{"compound": "Ca2ScAuS6", "space_group": "No. 225", "system": "lattice parameters set to Ba2ScAuS6 values", "method": "DFT (LDA)", "N(E) within ~0.2 eV of EF [states/eV per atom]": 0.643}
{"compound": "AuSi4Sb2", "space_group": "No. 12", "system": "+2% biaxial strain in (001), no Poisson relaxation", "method": "mBEEF", "N(E) within ~0.2 eV of EF [states/eV per atom]": 0.338}
{"compound": "Nb2W7", "space_group": "No. 164", "method": "DFT-HSE06", "remark": "doubtful", "N(E) within ~0.2 eV of EF [states/eV per atom]": 0.278}
{"compound": "CoIn2", "space_group": "No. 225", "method": "OFR2", "N(E) within ~0.2 eV of EF [states/eV per atom]": 0.789, "mean magnitude of the group velocity on the Fermi surface [10⁵ m/s]": 5.224}
{"compound": "MnAuNiAl", "space_group": "No. 47", "method": "DFT-HSE06", "remark": "not the ground state; doubtful: it relaxed to a cell whose proportions differ from the given one's by over 8%", "N(E) within ~0.2 eV of EF [states/eV per atom]": 0.236, "DOS spin polarization near EF [%]": -5.43, "largest atomic spin magnetic moment [Bohr magnetons]": 4.278}
{"compound": "Y2Au5P2", "space_group": "No. 123", "method": "TM", "N(E) within ~0.2 eV of EF [states/eV per atom]": 0.450}
{"compound": "Mn3Pt", "space_group": "No. 194", "method": "DFT-r2SCAN", "N(E) within ~0.2 eV of EF [states/eV per atom]": 0.478}
{"compound": "CrRu2ZnN", "space_group": "No. 123", "method": "PBEsol+SOC", "N(E) within ~0.2 eV of EF [states/eV per atom]": 0.626, "largest atomic spin magnetic moment [Bohr magnetons]": 2.134, "maximum absolute m_orb over all atomic sites [Bohr magnetons]": 0.021}
{"compound": "MnP-type IrSi", "space_group": "No. 62", "system": "+1.5% (001) biaxial strain", "method": "TM", "N(E) within ~0.2 eV of EF [states/eV per atom]": 0.421, "E_strained − E_unstrained [meV atom⁻¹]": 6.434, "average in-plane stress (tensile positive) [GPa]": 5.066}
{"compound": "TaCo3", "space_group": "No. 139", "method": "DFT-PBEsol", "N(E) within ~0.2 eV of EF [states/eV per atom]": 1.232, "G_Hill [GPa]": 136.9, "VRH Young's modulus [GPa]": 351.5, "elastic stiffness c11 [GPa]": 394.4, "elastic stiffness c12 [GPa]": 212.3, "elastic stiffness c13 [GPa]": 206.6}
{"compound": "Zr2V2Si3", "space_group": "No. 12", "method": "DFT-r2SCAN", "N(E) within ~0.2 eV of EF [states/eV per atom]": 0.534}
{"compound": "V2Pb", "space_group": "I4/mmm", "method": "DFT (LDA)", "N(E) within ~0.2 eV of EF [states/eV per atom]": 0.716, "mean magnitude of the group velocity on the Fermi surface [10⁵ m/s]": 2.855}